Calculated properties

At the r²SCAN (VASP, relaxed) level, the Sb_Si defect coordinated to 1 Ge and 3 Si at site 1 in plane 4 of Si0.5Ge0.5/a-Ti0.50(Si,Ge)0.50 junction sample 4 shows a segregation energy ΔE_seg vs. bulk of -0.441 eV, a change in n-type Schottky barrier height of -0.448 eV and a volume change on adding the dopant of 15.2 Å³.

At the r²SCAN (VASP, relaxed, force limit: 0.015, k points: 4) level, P for Si in plane 5 (site 2, with 4 Si as neighbours) at a contact of amorphous Ti0.33Si0.67 on Si, sample 1 shows a segregation energy ΔE_seg vs. bulk of -0.365 eV, a change in n-type Schottky barrier height of -0.987 eV and a volume change on adding the dopant of -1.61 Å³.